Calculated properties

crystal; symmetry; system; functional; remark; result; experimental value
V2W3O14; P1; -; DD-r²SCANH with spin-orbit coupling; -; excess of the least direct gap over the band gap by DD-r2SCANH 0.01 eV; -
PbZr2O2; I4/mmm; -; r2SCAN meta-GGA; -; "density 8.59 g/cm³; energy above competing phases 106 meV/atom; cohesive energy 6.24 eV/atom; states at Fermi level 0.48 per eV per atom"; -
LiZnGa3As4; P-42m; -; HSEsol; -; "calculated least direct gap 1.12 eV; calculated band gap with spin-orbit coupling 1.03 eV; density 5.23 g/cm³; energy above competing phases 56 meV/atom"; -
K6Li5TlBa5Zn6GeF36; Cm; -; G0W0@r²SCAN (with r²SCAN's spin-orbit coupling added); -; "calculated least direct gap by G0W0 with spin-orbit coupling 6.96 eV; calculated excess of the least direct gap over the band gap by G0W0 with spin-orbit coupling 0.02 eV"; -
α-Al4SiC4; -; -; r2SCAN meta-GGA; -; energy of formation -0.19 eV/atom; -
Mg16ReAs7N24; Pm; -; r²SCANh; -; "calculated band gap with spin-orbit coupling 1.88 eV; energy above competing phases 18 meV/atom"; -
SrMnSiO5; C2/c; neutral O vacancy, O-rich; r2SCAN meta-GGA; -; defect formation energy 2.19 eV; -
RuSi2O6; P42/mnm; -; r2SCAN meta-GGA; -; volume 8.7 Å³/atom; -
TlMg5RhSn11O30 (001) surface; Cm; -; r2SCAN meta-GGA; may be polar; surface energy 1.14 J/m2; -
VMnP; P-62m; -; r²SCAN+rVV10; -; net moment 0.24 μB/atom; -
KZr2N3 (112) surface; I4/mmm; -; r2SCAN meta-GGA; -; surface energy 1.56 J/m2; -
AlVO3; R3c; -; r2SCAN meta-GGA; -; "largest atomic moment 1.54 μB; magnetisation 0.50 T; lead of parallel spins over the best other order 11 meV per magnetic atom"; -
Be13C5N2; Amm2; -; HSE06 hybrid DFT; -; calculated least direct gap 1.91 eV; -
Fe3(BO3)2; Pnnm; -; HSE06 hybrid DFT; -; calculated least direct gap 3.14 eV; -
Bi2Cd3OF10; P1; -; DD-r²SCANH with spin-orbit coupling; -; calculated band gap 6.73 eV; -
defect pyrochlore Pb4Ru4O13 (110) surface; -; -; r²SCAN+rVV10; -; work function 4.67 eV; -
CsGa(SO4)2; P-3; -; r²SCAN+rVV10; -; volume 14.4 Å³/atom; -
NaCaZrTaO6; P21; -; r2SCAN meta-GGA; -; energy of formation -3.26 eV/atom; -
AlN; F-43m; -; r2SCAN meta-GGA; -; bulk modulus 212 GPa; AlN (P63mc): bulk modulus = 201 GPa
RbNaInAlF6; F-43m; -; r²SCAN+rVV10; -; "density 4.34 g/cm³; cohesive energy 4.57 eV/atom"; -
Ga3AlO6; R3; -; r2SCAN meta-GGA; -; bulk modulus 240 GPa; -
alpha-Na3SbS4; -; element: Na, temperature: 600, vacancies: 2; PET-MAD corrected by r²SCAN, by classical dynamics; from a line fitted to a curved Arrhenius plot; activation energy of Na's diffusion with 2% of its sites empty, in dynamics under a potential corrected by DFT 0.16 eV; -
Y2HfSnW2O12 (012) surface; P2; -; r2SCAN meta-GGA; -; surface energy 0.85 J/m2; -
Er6Cu2Al; Immm; -; r2SCAN meta-GGA; -; volume 24.6 Å³/atom; -